With RPBE//rev-vdW-DF2, we obtain for RuI* dissociation to Ru* and I* on the Ru(0001) surface (remark: a pose with a barely broken bond is lower; an earlier saddle may be higher) an activation barrier from the adsorbed reactant of 0.06 eV.

Calculations on O loss from CH3C(O)2CHC(CH3)O* to give acac* + O* on Mo(111) (acac: acetylacetonate) with rev-vdW-DF2 (remark: this method missed its lab check) yield an activation barrier from the adsorbed reactant of 0.41 eV.